Computed values

r2SCAN shifted to the HSE06 gap gives tetragonal Ba2Cu3HoO6 (P4/mmm) (remark: 4f levels left out) a calculated onset above band gap of 0.66 eV, an onset of direct absorption at 10 per μm of 3.71 eV, a direct absorption at 589 nm of 0.00 per μm and an efficiency of an ideal solar cell 0.5 μm thick by direct absorption of 2.6 %. r2SCAN shifted to the HSE06 gap with spin–orbit coupling predicts that tetragonal BrCl2Cs2IPb (I4mm) has a calculated onset above band gap of 0.00 eV, an onset of direct absorption at 10 per μm of 3.56 eV, a direct absorption at 589 nm of 0.00 per μm and an efficiency of an ideal solar cell 0.5 μm thick by direct absorption of 16.4 %. r2SCAN+rVV10 shifted to the HSE06 gap predicts that triclinic Ag2Br4F2Tc (P-1) has a calculated onset above band gap of 0.17 eV, an onset of direct absorption at 10 per μm of 2.64 eV, a direct absorption at 589 nm of 0.00 per μm and an efficiency of an ideal solar cell 0.5 μm thick by direct absorption of 12.8 %. r2SCAN+rVV10 shifted to the HSE06 gap gives monoclinic K2LaTe4Y (P2/m) a calculated onset above band gap of 0.64 eV, an onset of direct absorption at 10 per μm of 2.88 eV, a direct absorption at 589 nm of 0.00 per μm and an efficiency of an ideal solar cell 0.5 μm thick by direct absorption of 7.0 %. r2SCAN+rVV10 shifted to the HSE06 gap predicts that monoclinic C7H3AgN2O6 (P21/c) has a calculated onset above band gap of 0.04 eV, an onset of direct absorption at 10 per μm of 4.15 eV, a direct absorption at 589 nm of 0.00 per μm and an efficiency of an ideal solar cell 0.5 μm thick by direct absorption of 12.1 %. r2SCAN+rVV10 shifted to the HSE06 gap predicts that BaAg2Te2 (I4/mmm) has a calculated onset above band gap of 0.07 eV, an onset of direct absorption at 10 per μm of 2.24 eV, a direct absorption at 589 nm of 6.3 per μm and an efficiency of an ideal solar cell 0.5 μm thick by direct absorption of 29.6 %. r2SCAN+rVV10 shifted to the HSE06 gap predicts that triclinic CeI2S2 (P-1) has a calculated onset above band gap of 0.16 eV, an onset of direct absorption at 10 per μm of 2.01 eV, a direct absorption at 589 nm of 16 per μm and an efficiency of an ideal solar cell 0.5 μm thick by direct absorption of 24.7 %. r2SCAN+rVV10 shifted to the HSE06 gap gives monoclinic MnTe3TiTl (P21/m) a calculated onset above band gap of 0.13 eV, an onset of direct absorption at 10 per μm of 1.46 eV, a direct absorption at 589 nm of 22 per μm and an efficiency of an ideal solar cell 0.5 μm thick by direct absorption of 29.8 %.